[rev-vdW-DF2] OH-terminated α-cristobalite SiO₂(101) with 4.9 single Si-OH groups per nm², band of the bend of OH bonded to Si (mixed with the Si-O stretch of OH bonded to Si; the lower in wavenumber of 2 such; 2 modes per cell) at the reacting site after the step Hf-O-H* + AlMe3 → Hf-O-AlMe2* + CH4 (earlier: HfCl4 binds at O-H and loses Cl as HCl, then H2O replaces the grafted group's Cl with OH, releasing HCl (three times)), cell area 1.6 nm² (remark: not checked against measurements; the product may have lower forms): infrared intensity (per cell, field normal to the surface) = 73 km/mol
[r2SCAN+rVV10] bare Ru(0001) surface, band of the antisymmetric deformation of CH3 bonded to N (the higher in wavenumber of 2 such; one mode per cell) at the reacting site after the step NMe2* → MeN=CH2* + H* (earlier: NMe2 is adsorbed alone), cell area 1.0 nm² (remark: not checked against measurements; the product may have lower forms): infrared intensity (per cell, field normal to the surface) = 3.7 km/mol
[rev-vdW-DF2] β-Si3N4(0001) with 6.0 NH2 and 6.0 NH per nm², band of the C-C stretch of CH bonded to two C and Hf (mixed with the bend of CH bonded to two C and Hf; C-C stretch of CH3 bonded to C; the highest in wavenumber of 3 such; one mode per cell) at the reacting site after the step N-H* + Hf(MeCp)2Me(OMe) → N-Hf(MeCp)2(OMe)* + CH4, 1.5 nm² cell (remark: not checked against measurements; the product may have lower forms): infrared intensity (per cell, field normal to the surface) = 3.4 km/mol
[PBEsol] clean (1̄11) facet of m-HfO₂, band of the antisymmetric deformation of CH3 bonded to Si (6 modes per cell) at the reacting site after the step SiMe3Cl → SiMe3* + Cl*, cell area 1.3 nm² (remark: not checked against measurements; the product may have lower forms): infrared intensity (per cell, field normal to the surface) = 5.7 km/mol
[r2SCAN+rVV10] otherwise hydrogen-saturated 2×1 silicon (001) surface, band of the rock of SiH3 bonded to Si (mixed with the motion of the slab's own bonds; Si-Cl stretch of Cl bonded to Si; 2 modes per cell) at the reacting site after the step SiH3Cl(g) → SiH3* + Cl* (at the two atoms of one dimer (bare Si and bare Si)), cell area 2.4 nm² (remark: not checked against measurements; the product may have lower forms): infrared intensity (per cell, field normal to the surface) = 10 km/mol
[rev-vdW-DF2] amorphous InGaZnO4 with 6.9 OH per nm², band of the bend of OH bonded to Ga (the lower in wavenumber of 2 such; one mode per cell) at the reacting site after the step O-ZrCl3* + H2O → O-ZrCl2(OH)* + HCl (earlier: ZrCl4 binds at O-H and loses Cl as HCl), 1.2 nm² cell (remark: not checked against measurements; one small patch, and a learned potential made the glass; other bonds also changed, which the equation doesn't show; the product may have lower forms): infrared intensity (per cell, field normal to the surface) = 5.2 km/mol
[PBEsol] pristine (010) face of beta-Ga₂O₃, band of the antisymmetric deformation of CH3 bonded to N (4 modes per cell) at the reacting site after the step SiMe3(NMe2) → SiMe3* + NMe2*, cell area 1.4 nm² (remark: not checked against measurements; the product may have lower forms; rough, from few k-points): infrared intensity (per cell, summed over both in-plane directions) = 50 km/mol
[PBEsol] bare Mo(110), band of the antisymmetric C-H stretch of CH3 bonded to Al and Mo (one mode per cell) at the reacting site after the step AlHMe2 → AlMe2* + H*, 1.1 nm² cell (remark: not checked against measurements; the product may have lower forms): infrared intensity (per cell, field normal to the surface) = 0.0 km/mol
[PBEsol] (2×2)-O/Ir(111), 0.25 ML in fcc hollow sites, band of the bend of CH bonded to two C and Ru (the 5th highest in wavenumber of 6 such; 2 modes per cell) at the reacting site after the step RuCp2 → Ru(C5H5)* + C5H5*, cell area 1.0 nm² (remark: not checked against measurements; the product may have lower forms): infrared intensity (per cell, field normal to the surface) = 0.7 km/mol
[r2SCAN+rVV10] Si0.5Ge0.5(100)-(2×1), with one H on each dimer atom, band of the N-C stretch of CH2 bonded to C and N (mixed with the C-C stretch of CH3 bonded to C; the lower in wavenumber of 2 such; one mode per cell) at the reacting site after the step Si-H* + Hf(NEtMe)4 → Si-Hf(NEtMe)3* + HNEtMe, 1.2 nm² cell (remark: not checked against measurements; one random arrangement of the alloy; the product may have lower forms): infrared intensity (per cell, field normal to the surface) = 0.7 km/mol
[PBEsol] bare InP(110), band of the antisymmetric Hf-Cl stretch of Cl bonded to Hf and In (one mode per cell) at the reacting site after the step HfCl4 → HfCl3* + Cl*, 1.5 nm² cell (remark: not checked against measurements; the product may have lower forms): infrared intensity (per cell, field normal to the surface) = 4.7 km/mol
[PBEsol] bare TiN(100) surface, band of the antisymmetric Ti-N stretch of N bonded to Hf and five Ti (one mode per cell) at the reacting site after the step HfCl4 → HfCl3* + Cl*, cell area 1.2 nm² (remark: not checked against measurements; the product may have lower forms): infrared intensity (per cell, field normal to the surface) = 0.0 km/mol